First-principles data

Crystal	Symmetry	System	Functional	Result
Ag4In2SnSb	Pmm2, #25	pressure: 6 GPa	MACE-MPA-0 (machine-learned potential)	volume 20.5 Å³/atom
Rb2Mn4O9	P42/m, #84	-	PBE+U	net moment 0.80 μB/atom